Computed values

With HSE06, we obtain for 1T-TiSeS (P3m1) (remark: doubtful) a computed lowest direct band-gap energy E$_{dir}$ of 0.792 eV.

With PBEsol, we obtain for TaNb$_2$VO$_{10}$ (Cm, No. 8) (at 8 GPa) a computed lowest direct band-gap energy E$_{dir}$ of 1.520 eV.

With SOGGA11-X, we obtain for Si$_5$Ge$_6$C (P3m1, No. 156) (remark: doubtful) a computed lowest direct band-gap energy E$_{dir}$ of 0.996 eV.

With HSE06, we obtain for CdScPS (R3m, No. 160) a computed lowest direct band-gap energy E$_{dir}$ of 3.095 eV, a Voigt–Reuss–Hill shear modulus of 14.84 GPa, an E$_{Hill}$ of 41.25 GPa, an elastic stiffness c11 of 83.95 GPa, an elastic stiffness c12 of 50.74 GPa and an elastic stiffness c13 of 48.82 GPa.

With GW (G0W0@PBE), we obtain for Tl3AsS3 (R3m) (+1.6% biaxial strain in the (0001) plane) a computed lowest direct band-gap energy E$_{dir}$ of 1.316 eV.

With r2SCAN+rVV10, we obtain for C$_{10}$H$_8$Br$_2$Fe (P2$_1$, No. 4) (at 1 GPa) a computed lowest direct band-gap energy E$_{dir}$ of 3.128 eV.

Calculations on PbCd3SeTe3 (Pmm2) (-0.5% biaxial strain in the (001) plane) with HSE06 yield a computed lowest direct band-gap energy E$_{dir}$ of 2.245 eV, an E$_{strain}$ of 0.234 meV per atom and a mean in-plane stress σ$_∥$ (positive = tensile) of -0.158 GPa.

With GW (G0W0@r2SCAN), we obtain for rock salt thallium chloride (+2% biaxial strain in the (110) plane) a computed lowest direct band-gap energy E$_{dir}$ of 3.818 eV. Measurements on unstrained TlCl (Pm-3m) find a smallest direct gap of 3.42 eV.

Calculations on Au$_2$GeSe$_3$ (Cmc2$_1$, No. 36) with LDA yield a computed lowest direct band-gap energy E$_{dir}$ of 1.165 eV.

With PBEsol, we obtain for BaAl$_2$HfO$_6$ (P4/mmm, No. 123) a computed lowest direct band-gap energy E$_{dir}$ of 2.506 eV.

With HSE06+D3(BJ), we obtain for SNF (P-421c) (at 1 GPa) a computed lowest direct band-gap energy E$_{dir}$ of 5.026 eV.

With HSE06+D3, we obtain for GeBiSe$_3$ (R-3, No. 148) (remark: doubtful: two programs disagree under rev-vdW-DF2) a computed lowest direct band-gap energy E$_{dir}$ of 1.059 eV.

With LDA, we obtain for β-tin monosulfide (Cmcm, No. 63) (+3% biaxial strain in the (001) plane, other dimensions held) a computed lowest direct band-gap energy E$_{dir}$ of 0.764 eV. As measured, unstrained SnS (orthorhombic, Pnma) has a smallest direct gap of 1.3 eV.

With r2SCAN+D3(BJ), we obtain for C$_{46}$H$_{44}$N$_6$S$_2$ (P-1, No. 2) a computed lowest direct band-gap energy E$_{dir}$ of 0.952 eV.

With PBEsol, we obtain for LaCuO$_2$ (P6$_3$/mmc, No. 194) a computed lowest direct band-gap energy E$_{dir}$ of 2.433 eV.

With HSE06, we obtain for Sr$_3$Sb$_2$O$_8$ (R-3m, No. 166) (-2% biaxial strain in the (0001) plane) a computed lowest direct band-gap energy E$_{dir}$ of 4.462 eV.

Calculations on PbAl$_2$O$_4$ (lead aluminate) (P2$_1$/m, No. 11) with r2SCAN yield a computed lowest direct band-gap energy E$_{dir}$ of 3.160 eV.

Calculations on 4H-SiC (P63mc) with DD-r2SCANH yield a computed lowest direct band-gap energy E$_{dir}$ of 4.689 eV. Experimentally, SiC (cubic, F-43m) has a smallest direct gap of 6.0 eV (300 K).

With HSE06+D3(BJ), we obtain for Sn5S4Se6 (P3m1) a computed lowest direct band-gap energy E$_{dir}$ of 1.595 eV.

Calculations on NaCd2InS4 (Cm) with HSE06 yield a computed lowest direct band-gap energy E$_{dir}$ of 2.271 eV and an optical transition energy (median) of 6.975 eV.

Calculations on Pb$_2$GeCl$_6$ (C2/m, No. 12) (on the lattice of Pb2GeBr6) with r2SCAN+rVV10 yield a computed lowest direct band-gap energy E$_{dir}$ of 3.120 eV.

Calculations on C$_4$H$_4$I$_2$ (P-1, No. 2) with GW (G0W0@r2SCAN) yield a computed lowest direct band-gap energy E$_{dir}$ of 5.112 eV.

Calculations on ordered Sn$_{0.5}$Ge$_{0.5}$O$_2$ (I-4m2, No. 119) with M08-HX yield a computed lowest direct band-gap energy E$_{dir}$ of 7.929 eV.

With DD-RSH-CAM, we obtain for C5H5ClIAs (P21/m) a computed lowest direct band-gap energy E$_{dir}$ of 4.511 eV.

With HSE06+D3, we obtain for Hf2Zr2Se7Te (Pm) a computed lowest direct band-gap energy E$_{dir}$ of 0.499 eV.

With HSE06, we obtain for Ta$_2$WO$_8$ (P1, No. 1) (on the lattice of V2WO8) a computed lowest direct band-gap energy E$_{dir}$ of 2.461 eV and an optical transition energy (median) of 7.636 eV.

Calculations on AgHg$_2$GaS$_2$Se$_2$ (Cm, No. 8) (on the lattice of AgCd2GaS2Se2) with HSE06 yield a computed lowest direct band-gap energy E$_{dir}$ of 0.661 eV.

Calculations on AgAlTiO$_4$ (I-4, No. 82) with HSE06 yield a computed lowest direct band-gap energy E$_{dir}$ of 2.818 eV.

Calculations on Al3B3N3SbP2 (P31m) (+1.5% biaxial strain in the (0001) plane) with DD-r2SCANH yield a computed lowest direct band-gap energy E$_{dir}$ of 1.389 eV and an optical transition energy (median) of 6.510 eV.

With HSE06@PBE, we obtain for LaCN$_2$Cl (P2$_1$/m, No. 11) (-3.6% biaxial strain in the (001) plane, other dimensions held) a computed lowest direct band-gap energy E$_{dir}$ of 5.501 eV.

Calculations on Y$_5$N$_3$O$_3$ (Pmm2, No. 25) with evGW0@r2SCAN yield a computed lowest direct band-gap energy E$_{dir}$ of 3.602 eV.

Calculations on MgCdSe2 (P4/mmm) with HSE06 yield a computed lowest direct band-gap energy E$_{dir}$ of 1.449 eV.